formula  space group  system  theory  remark  substitution energy [eV]
MgZnSe2  Cm  Cd substituting for Zn (site 1 of 4), 1 in 8  mBEEF  doubtful: it includes the strain energy of another functional's geometry  0.14